SiH2I2 on the Si/Ti-terminated (0001) surface of Ti5Si3 by rev-vdW-DF2 (remark: the program warned about an electronic state; an adsorbate has partly split; some starts fell apart, so it may be short-lived) → shortest bond from adsorbate I to surface Ti 2.74 Å, shortest bond from adsorbate Si to surface Ti 2.49 Å, shortest bond from adsorbate H to surface Ti 1.85 Å, longest I-Si bond length within the adsorbate 3.10 Å, longest Si-H bond length within the adsorbate 1.63 Å